Simulation summary

an adatom of Ni on free-standing monolayer 2H-WSe2
functional: rev-vdW-DF2
remark: such values missed their lab check
transition level above valence band (+1/0): -0.28 eV
transition level below conduction band (+1/0): 1.88 eV
transition level relative to the vacuum level (+1/0): -5.59 eV

GeAsSe (Pnna, orthorhombic), Ni interstitial
functional: r2SCAN+rVV10 with HSE06 band edges
remark: a lower state may be missing; less sure for a partly filled d or f shell; a charge may not be stable
transition level above valence band (+2/+1): 0.22 eV
transition level below conduction band (+2/+1): 2.05 eV

substitutional defect Fe_Mo in an unsupported 2H-MoSe2 sheet one monolayer thick
functional: r2SCAN+rVV10+SOC
remark: such values missed their lab check
transition level above valence band (0/-1): 1.04 eV
transition level below conduction band (0/-1): 0.43 eV
transition level relative to the vacuum level (0/-1): -4.45 eV
transition level above valence band (-1/-2): 1.92 eV
transition level below conduction band (-1/-2): -0.46 eV
transition level relative to the vacuum level (-1/-2): -3.56 eV

cubic GaAs, Na atom occupying a Ga lattice site
functional: r2SCAN with HSE06 band edges + a polaron self-interaction correction
remark: spin-orbit coupling matters here, and is left out; may be too deep
transition level above valence band (-1/-2): 0.77 eV
transition level below conduction band (-1/-2): 0.59 eV

zinc-blende GeSi, Cd atom occupying a Ge lattice site
functional: DD-RSH-CAM
remark: a charge may not be stable
transition level above valence band (0/-1): 0.58 eV
transition level below conduction band (0/-1): 0.43 eV
transition level above valence band (-1/-2): 0.74 eV
transition level below conduction band (-1/-2): 0.27 eV

interstitial oxygen in amorphous indium zinc oxide (In:Zn = 5:1), at a site where it rests at charge 0 as a peroxide ion, with O bonded to In at 2.24 Å, In at 2.26 Å, In at 2.48 Å, and O bonded to Zn at 1.99 Å, In at 2.16 Å, In at 2.47 Å
functional: DFT (r2SCAN)
remark: a learned potential made the glass; not checked against measurements, and a related check on crystals missed; one site in one model
transition level above valence band (0/-2): 0.40 eV

YAG (Y3Al5O12) (Ia-3d, cubic), Na interstitial
functional: hybrid DFT (HSE06)
remark: a lower state may be missing; the carriers may be the host's own; the host's gap may be too narrow; this method missed its lab check
transition level above valence band (+1/0): 5.99 eV
transition level below conduction band (+1/0): 0.31 eV

diamond-cubic Ge (Fd-3m, cubic), substitutional Cl impurity
functional: r2SCAN with HSE06 band edges
remark: an unsure finite-size correction; spin-orbit coupling matters here, and is left out; a charge may not be stable; not converged with the cell's size; this method missed its lab check
transition level above valence band (0/-1): 0.43 eV
transition level below conduction band (0/-1): 0.33 eV

diamond (C), substitutional F impurity, total magnetization (μB): 2 for q = -1, 1 for q = -2
functional: DD-r2SCAN
transition level above valence band (-1/-2): 5.30 eV
transition level below conduction band (-1/-2): 0.28 eV

sinoite (Si2ON2), Cu atom occupying a Si lattice site
functional: G0W0 from r2SCAN + r2SCAN relaxation energies
remark: less sure for a partly filled d or f shell; an unsure finite-size correction; the host's gap may be too narrow; not converged with the cell's size; not checked against measurements
transition level above valence band (-2/-3): 6.58 eV

tetragonal ZrO2, Pt atom occupying a Zr lattice site
functional: hybrid DFT (HSE06)
remark: spin-orbit coupling matters here, and is left out; less sure for a partly filled d or f shell; the host's gap may be too narrow
transition level above valence band (+3/0): 1.57 eV
transition level below conduction band (+3/0): 4.17 eV
transition level above valence band (0/-2): 3.02 eV
transition level below conduction band (0/-2): 2.72 eV
transition level above valence band (-2/-4): 4.25 eV
transition level below conduction band (-2/-4): 1.49 eV

Ga on N's site in free-standing monolayer h-BN
functional: rev-vdW-DF2
remark: such values missed their lab check
transition level above valence band (+1/0): 0.87 eV
transition level relative to the vacuum level (+1/0): -5.10 eV
transition level above valence band (0/-1): 3.81 eV
transition level relative to the vacuum level (0/-1): -2.17 eV

alpha-TeO2 (P4_12_12, tetragonal), B atom occupying a Te lattice site
functional: DD-RSH-CAM
remark: the host's gap may be too wide
transition level above valence band (+1/-1): 1.18 eV
transition level below conduction band (+1/-1): 3.75 eV

substitutional nitrogen impurity (N_O) in an amorphous oxide of In and Zn in the atomic ratio 1:1, site: O, original first shell: 3 Zn at 1.92/1.96/2.04 Å + 1 In at 2.21 Å
functional: hybrid DFT (HSE06)
remark: a learned potential made the glass; not checked against measurements, and a related check on crystals missed; one site in one model; includes a lasting rearrangement of the glass
transition level above valence band (+1/-1): 1.83 eV

wurtzite ZnO (P6_3mc, hexagonal), Li atom occupying a Zn lattice site, most stable geometry for each charge state
functional: DFT (r2SCAN)
remark: not checked against measurements
transition level above valence band (0/-1): 0.17 eV
pressure coefficient of the transition level's height above the valence band (0/-1): 2 meV/GPa
pressure coefficient of the transition level's depth below the conduction band (0/-1): 8 meV/GPa
experimental value: ZnO (P63mc): defect level above the valence band = 300 meV (for Li, acceptor, Zn site)

Al7BN8 (Cm, monoclinic), As interstitial, alloy with an ordered atomic arrangement
functional: r2SCAN with HSE06 band edges
remark: a lower state may be missing; the host's gap may be too narrow
transition level above valence band (+2/+1): 2.52 eV
transition level below conduction band (+2/+1): 2.57 eV
transition level above valence band (+1/0): 3.00 eV
transition level below conduction band (+1/0): 2.09 eV
transition level above valence band (0/-1): 3.27 eV
transition level below conduction band (0/-1): 1.82 eV

wurtzite CdS (P63mc), P on S's site
functional: hybrid DFT (HSE06)
remark: not checked against measurements
transition level above valence band (+3/+1): 0.47 eV
transition level below conduction band (+3/+1): 1.76 eV

zinc-blende AlSb, Ti atom occupying an Al lattice site
functional: DD-RSH-CAM
remark: spin-orbit coupling matters here, and is left out; less sure for a partly filled d or f shell; this method missed its lab check
transition level above valence band (0/-1): 0.83 eV
transition level below conduction band (0/-1): 0.96 eV

B1 MgO, Co atom occupying a Mg lattice site
functional: DD-RSH-CAM
remark: less sure for a partly filled d or f shell; the host's gap may be too wide; this method missed its lab check
transition level above valence band (+1/0): 2.96 eV
transition level below conduction band (+1/0): 5.57 eV
transition level above valence band (0/-1): 7.57 eV
transition level below conduction band (0/-1): 0.96 eV

anosovite-type Ta3N5, Ru atom occupying a Ta lattice site, 8f position, CN = 6 (N), average neighbour distance 2.09 Å
functional: hybrid DFT (HSE06)
remark: less sure for a partly filled d or f shell
transition level above valence band (+3/0): 0.86 eV
transition level below conduction band (+3/0): 1.41 eV
transition level above valence band (0/-1): 1.23 eV
transition level below conduction band (0/-1): 1.04 eV
transition level above valence band (-1/-2): 1.54 eV
transition level below conduction band (-1/-2): 0.73 eV

ScAl7N8 (Cm, monoclinic), Ru atom occupying a Sc lattice site, alloy with an ordered atomic arrangement
functional: r2SCAN with HSE06 band edges
remark: less sure for a partly filled d or f shell; the host's gap may be too narrow
transition level above valence band (-1/-2): 4.41 eV
transition level below conduction band (-1/-2): 0.94 eV

Al atom adsorbed on the surface of a freestanding 1T-HfSe2 monolayer
functional: r2SCAN+rVV10+SOC
remark: such values missed their lab check
transition level above valence band (+2/+1): -0.20 eV
transition level below conduction band (+2/+1): 0.98 eV
transition level relative to the vacuum level (+2/+1): -5.91 eV

corundum (Al2O3), As atom occupying an Al lattice site, most stable geometry for each charge state
functional: DD-r2SCAN
remark: not checked against measurements
transition level above valence band (0/-1): 7.06 eV
pressure coefficient of the transition level's height above the valence band (0/-1): 22 meV/GPa
pressure coefficient of the transition level's depth below the conduction band (0/-1): 28 meV/GPa

zinc-blende GaP (F-43m, cubic), Fe interstitial
functional: DD-RSH-CAM
remark: a lower state may be missing; a less sure level; may be too deep; less sure for a partly filled d or f shell; this method missed its lab check
transition level above valence band (+1/0): 2.25 eV
transition level below conduction band (+1/0): 0.06 eV